When an isolated pair of neutral Co and Rb atoms (lowest electronic state found, relative to the separate atoms) is calculated with scalar-relativistic PBE0 (remark: not checked against measurements), the two-body interaction energy at 2 Å separation is 1.099 eV, the two-body interaction energy at 2.2 Å separation is 0.169 eV and the two-body interaction energy at 2.4 Å separation is -0.394 eV.

We ran r²SCAN+rVV10 on aluminum and cerium co-doped monoclinic ZrO2 (P21/c) on 6.25% and 3.12% of cation sites respectively, with 1.56% of O sites vacant for charge compensation (zero stress, one Zr29Al2CeO63 special quasirandom structure (SQS)) and found that its mean Bader charge on Al atoms is 2.59 e, its mean Bader charge on Zr atoms is 2.68 e, its mean Bader charge on Ce atoms is 2.40 e and its mean Bader charge on O atoms is -1.35 e.

We ran optB88-vdW//rev-vdW-DF2 on the reaction CH3OH* + F* → CH3O* + HF* on Mo(110) precovered with 7.1 F per nm² (1.12 nm² cell) (remark: the same calculation in rev-vdW-DF2 missed its lab check on clean surfaces' barriers; the layer rearranges into a higher form than its reference, and a lower one may exist; an adsorbed state may be short-lived) and found that its reverse reaction barrier with respect to separately adsorbed products is 0.43 eV.

We ran one-shot HSE06 on r²SCAN+rVV10 orbitals and geometries on an unsupported (001) nanosheet comprising 6 cationic layers of orthorhombic Pbcn-HfO2 (Miller indices referred to a 4.9 × 5.7 × 5.2 Å cell, 2 H2O adsorbed per 28 Å² surface cell on each side) (remark: this method missed its lab check; sensitive to the arrangement of H; the k-mesh can miss a band edge) and found that its ionisation potential from the bulk valence band maximum averaged over the two faces is 7.86 eV.

We ran HSE06 on r²SCAN geometries on the coherent twin boundary on (111) in InAs (F-43m) (a rotation twin, under 2% compressive biaxial strain in the plane) and found that its potential energy offset for electrons across the fault, cation-face side minus anion-face side is 0.007 eV.

We ran r²SCAN+rVV10 + spin-orbit coupling on an adsorbed H adatom on a free-standing single puckered layer of GeSe (remark: such values missed their lab check) and found that its (-1/+1) thermodynamic transition level above the valence band edge is 0.81 eV, its (-1/+1) thermodynamic transition level below the conduction band edge is 0.76 eV and its ε(+1/-1) vs. vacuum is -4.16 eV.

We ran ωB97M-V/SMD//B3LYP-D4 on the aqueous SiCl2(OH)-Cl + F⁻ reaction (Si–Cl scission) (extra explicit waters: 3, etchant: 1 M, mechanism: associative) (remark: this method missed its lab check) and found that its in vacuo electronic energy contribution to the free energy of activation at 25 °C is -115.6 kJ mol⁻¹, its implicit-solvent correction to the activation free energy at 25 °C is 79.5 kJ mol⁻¹, its ZPE correction to the activation free energy at 25 °C is 12.3 kJ mol⁻¹, its ΔH‡_thermal (25 °C, excl. ZPE) is -2.9 kJ mol⁻¹ and its contribution of the entropy of activation to ΔG‡ at 25 °C (−TΔS‡) is 60.9 kJ mol⁻¹.

We ran r²SCAN + Kubo-Greenwood on PBEsol geometries on randomly placed Ti vacancies in TiAl (titanium monoaluminide) (P4/mmm) (mean over directions with stationary atoms, defect-to-lattice-site ratio 5.9:100, or 12% of the titanium positions) (remark: not checked against measurements; a cell changed shape, which a film might not allow) and found that its ρ_res is 90.4 μΩ·cm and its residual resistivity per unit defect concentration is 15 μΩ cm per % of sites.